Calculated properties

A free-standing (100) slab, 1.1 nm thick, of cobalt monosilicide (CoSi) [P213] (thickness: 20 atomic layers, both terminations: Co/Si, cut 0.87 Å above the next Co/Si layer, top-face adsorbate: O (ordered, 5.2 atoms/nm²), T: 300 K, current: in-plane <100> axis of higher conductance, projection: atomic spheres) was studied in r2SCAN (remark: magnetic here, unlike the bulk, perhaps spuriously), where its relative contribution of atomic layer 18 from the top (silicon) to the ballistic conductance equals 1.7 %, its relative contribution of atomic layer 19 from the top (silicon) to the ballistic conductance equals 1.8 % and its relative contribution of atomic layer 20 from the top (cobalt) to the ballistic conductance equals 9.8 %.
A free-standing 2.28 nm thick (001) film of TaP [I41md] (16 atomic layers, unlike faces with the top one Ta-terminated, 300 K, current along the more conductive in-plane <100> axis, by projection on atomic spheres) was studied in r2SCAN (remark: magnetic here, unlike the bulk, perhaps spuriously; functionals differ widely on its moments), where its relative contribution of atomic layer 7 from the top (tantalum) to the ballistic conductance equals 4.9 %, its relative contribution of atomic layer 8 from the top (phosphorus) to the ballistic conductance equals 0.5 %, its relative contribution of atomic layer 9 from the top (tantalum) to the ballistic conductance equals 4.9 %, its relative contribution of atomic layer 10 from the top (phosphorus) to the ballistic conductance equals 0.6 %, its relative contribution of atomic layer 11 from the top (tantalum) to the ballistic conductance equals 5.1 % and its relative contribution of atomic layer 12 from the top (phosphorus) to the ballistic conductance equals 1.4 %.
Within r2SCAN, a free-standing [110] NW (diameter 1.29 nm) of niobium monoarsenide (NbAs) [I41md] (36 atoms/cell, cell formula Nb18As18, 300 K, I ∥ wire axis, site-projected within atomic spheres) (remark: partly reconstructed from the ideal cut; the k-mesh may miscount a channel) is found to have a ballistic conductance projected onto the under-coordinated atoms, normalised to the total of 68.0 %.
A free-standing 1.13 nm thick (110) film of CoSi2 [Fm-3m] (6 atomic layers, 300 K, current along [1-10], by projection on atomic spheres) was studied in r2SCAN, where its ballistic conductance projected onto layer 1 from the top (Co + Si), normalized to the total equals 21.8 %, its ballistic conductance projected onto layer 2 from the top (Co + Si), normalized to the total equals 13.4 % and its ballistic conductance projected onto layer 3 from the top (Co + Si), normalized to the total equals 14.8 %.
Within r2SCAN, a free-standing (111) slab, 3.08 nm thick, of metallic silver (Ag) [Fm-3m] (13-layer slab at 300 K, current in the [10-1] direction, from site projections within atomic spheres) is found to have a proportion of the total ballistic conductance G_bal in atomic plane 1, counting from the top of 7.7 %, a proportion of the total ballistic conductance G_bal in atomic plane 2, counting from the top of 7.6 %, a proportion of the total ballistic conductance G_bal in atomic plane 3, counting from the top of 7.7 %, a proportion of the total ballistic conductance G_bal in atomic plane 4, counting from the top of 7.7 %, a proportion of the total ballistic conductance G_bal in atomic plane 5, counting from the top of 7.7 % and a proportion of the total ballistic conductance G_bal in atomic plane 6, counting from the top of 7.7 %.
Within r2SCAN, a free-standing (110) slab, 0.9 nm thick, of wolfram (W) [Im-3m] (4-layer slab at 300 K, current in the [1-1-1] direction, from site projections within atomic spheres) is found to have a proportion of the total ballistic conductance G_bal in atomic plane 1, counting from the top of 32.9 % and a proportion of the total ballistic conductance G_bal in atomic plane 2, counting from the top of 17.1 %.
A free-standing 1.09 nm diameter [100] nanowire of NiSi [Pnma] (40 atoms per repeat, as Ni20Si20, 300 K, current along the wire, by projection on atomic spheres) was studied in r2SCAN (remark: partly reconstructed from the ideal cut), where its ballistic conductance projected onto the under-coordinated atoms, normalised to the total equals 72.0 %.
A free-standing (110) slab, 0.76 nm thick, of copper (Cu) [Fm-3m] (6 atomic layers thick, top surface covered by an ordered hydrogen overlayer at 5.5 atoms nm⁻², T = 300 K, current ∥ [1-10], from atomic-sphere projections) was studied in r2SCAN, where its relative contribution of adsorbed hydrogen to the ballistic conductance equals 0.4 %, its proportion of the total ballistic conductance G_bal in atomic plane 1, counting from the top equals 15.7 %, its proportion of the total ballistic conductance G_bal in atomic plane 2, counting from the top equals 17.1 %, its proportion of the total ballistic conductance G_bal in atomic plane 3, counting from the top equals 17.1 %, its proportion of the total ballistic conductance G_bal in atomic plane 4, counting from the top equals 17.2 % and its proportion of the total ballistic conductance G_bal in atomic plane 5, counting from the top equals 16.4 %.
Within r2SCAN, a free-standing (100) slab, 1.16 nm thick, of iridium (Ir) [Fm-3m] (6 atomic layers thick, top surface covered by an ordered nitrogen overlayer at 6.7 atoms nm⁻², T = 300 K, current ∥ [011], from atomic-sphere projections) (remark: the adsorbed layer is unstable against desorbing as molecules) is found to have a relative contribution of adsorbed nitrogen to the ballistic conductance of 1.7 %, a proportion of the total ballistic conductance G_bal in atomic plane 1, counting from the top of 14.8 %, a proportion of the total ballistic conductance G_bal in atomic plane 2, counting from the top of 17.5 %, a proportion of the total ballistic conductance G_bal in atomic plane 3, counting from the top of 15.5 %, a proportion of the total ballistic conductance G_bal in atomic plane 4, counting from the top of 14.3 % and a proportion of the total ballistic conductance G_bal in atomic plane 5, counting from the top of 16.9 %.
A free-standing (101) slab, 1.78 nm thick, of moly disilicide (MoSi2) [I4/mmm] (18 atomic layers thick, Si surface and Mo subsurface layers 0.99 Å apart on each side before relaxation, [010] transport at 300 K, resolved by projection onto atom-centered spheres) was studied in r2SCAN, where its relative contribution of atomic layer 7 from the top (silicon) to the ballistic conductance equals 0.4 %, its relative contribution of atomic layer 8 from the top (molybdenum) to the ballistic conductance equals 5.0 % and its relative contribution of atomic layer 9 from the top (silicon) to the ballistic conductance equals 0.4 %.
A free-standing 2.29 nm thick (110) film of Rh [Fm-3m] (17 atomic layers, 300 K, current along [1-10], by projection on atomic spheres) was studied in r2SCAN (remark: magnetic here, unlike the bulk, perhaps spuriously; functionals differ widely on its moments), where its proportion of the total ballistic conductance G_bal in atomic plane 1, counting from the top equals 6.2 %, its proportion of the total ballistic conductance G_bal in atomic plane 2, counting from the top equals 6.0 %, its proportion of the total ballistic conductance G_bal in atomic plane 3, counting from the top equals 5.5 %, its proportion of the total ballistic conductance G_bal in atomic plane 4, counting from the top equals 6.1 %, its proportion of the total ballistic conductance G_bal in atomic plane 5, counting from the top equals 5.8 % and its proportion of the total ballistic conductance G_bal in atomic plane 6, counting from the top equals 5.7 %.
A free-standing [10-10] NW (diameter 0.86 nm) of cobalt metal (Co) [P63/mmc] (24 atoms per unit cell, T = 300 K, transport along the wire axis, projected onto atomic spheres) was studied in PBEsol (remark: a lower magnetic state may have been missed), where its ballistic conductance projected onto the under-coordinated atoms, normalised to the total equals 76.0 %.